crystal & system & method & remark & NQCC C_Q for ¹⁷O [MHz] & η (EFG) \\
\hline
InGaZnO4 (amorphous) & O atom (bonded to 2 In, 1 Ga and 1 Zn; 2.86 Å from the defect) at an O vacancy holding one H (charge -1; as H on metal; the missing O was bonded to 2 Ga and 1 Zn; nearest metals Ga at 1.9 Å, Zn at 2.1 Å, Ga at 2.7 Å, Ga at 3.1 Å and Zn at 3.4 Å) & r2SCAN & such values missed their lab check; a learned potential made the glass; it may ionize in a larger cell; metals trap two of the electrons, and in HSE06 such forms are almost never as stable as charge +1 & 2.36 & 0.53 \\